PET-MAD-S 1.6 (machine-learned potential) gives H6In2Ra (space group R3m, #160) a formation energy of 0.13 eV per atom.